Computed values

Within r²SCAN, S<sub>Se</sub> (q = 0) in tetragonal Rb<sub>4</sub>SSe (P4/mmm) (48-atom supercell, elemental reference states) is found to have a defect formation enthalpy ΔH<sub>f</sub> of 0.1 eV. Within SevenNet-0 (machine-learned potential), a neutral Al-on-Co antisite (8-fold site) in Ru2Co3Al5 (P4/mmm) (40-atom cell, from the pure elements) is found to have a defect formation enthalpy ΔH<sub>f</sub> of 0.7 eV. V<sub>Sc</sub> (q = 0) in tetragonal ScZrBi (I4/mmm) (30-atom supercell, elemental reference states) was studied in PBEsol, where its defect formation enthalpy ΔH<sub>f</sub> equals 1.8 eV. A neutral N vacancy in La2YGaN (P4/mmm) (30-atom cell, from the pure elements) was studied in r²SCAN, where its defect formation enthalpy ΔH<sub>f</sub> equals 4.4 eV. Within BEEF-vdW, Sb<sub>i</sub> (q = 0) in tetragonal Hf<sub>2</sub>ZrNi<sub>4</sub>Sb<sub>4</sub> (I-42m) (33-atom supercell, elemental reference states) (remark: doubtful: it includes the strain energy of another functional's geometry) is found to have a defect formation enthalpy ΔH<sub>f</sub> of 2.1 eV. N<sub>i</sub> (q = 0) in tetragonal YRh<sub>5</sub>SnP<sub>2</sub> (P4/mmm) (36-atom supercell, elemental reference states) was studied in PET-OMAD-S (machine-learned potential), where its defect formation enthalpy ΔH<sub>f</sub> equals 0.8 eV. Within PET-OMAD-S (machine-learned potential), V<sub>Pd</sub> (q = 0) (site 1 of 3) in tetragonal Ba<sub>2</sub>MgPd<sub>4</sub>In<sub>3</sub> (P-4m2) (30-atom supercell, elemental reference states) is found to have a defect formation enthalpy ΔH<sub>f</sub> of 0.9 eV. V<sub>O</sub> (q = 0) (site 4 of 8) in monoclinic W<sub>3</sub>MoO<sub>8</sub> (Cm) (36-atom supercell, elemental reference states) was studied in r²SCAN, where its defect formation enthalpy ΔH<sub>f</sub> equals 4.9 eV. Within r²SCAN, V<sub>Sn</sub> (q = 0) (site 2 of 3) in monoclinic Sn<sub>3</sub>Ge<sub>8</sub>C<sub>3</sub> (Cm) (42-atom supercell, elemental reference states) is found to have a defect formation enthalpy ΔH<sub>f</sub> of 1.4 eV. Within PBEsol, Pd<sub>In</sub> (q = 0) (next to 3 Au and 6 Pd) in trigonal PdNiAuIn<sub>2</sub> (P3m1) (30-atom supercell, elemental reference states) is found to have a defect formation enthalpy ΔH<sub>f</sub> of 1.0 eV. Within SevenNet-l3i5 (machine-learned potential), V<sub>F</sub> (q = 0) in monoclinic BSF (P2<sub>1</sub>/m) (24-atom supercell, elemental reference states) (remark: doubtful: it includes the strain energy of another functional's geometry) is found to have a defect formation enthalpy ΔH<sub>f</sub> of 4.5 eV. V<sub>Rh</sub> (q = 0) (site 1 of 3) in orthorhombic Sc<sub>6</sub>Rh<sub>5</sub>Ge (Immm) (24-atom supercell, elemental reference states) was studied in r²SCAN, where its defect formation enthalpy ΔH<sub>f</sub> equals 1.9 eV.